## Rh3Ni4 [#139]
SevenNet-l3i5 (machine-learned potential) results
volume per atom: 12.5 Å3/atom

## Ba2CaRuO6 [#225]
r2SCAN+D3(BJ) results
remark: not the ground state
volume per atom: 14.4 Å3/atom